DFT results

1. MoS₂Se₂Sn (space group No. 187): rVV10 (remark: without LO-TO splitting) highest Γ-point phonon frequency 337 1/cm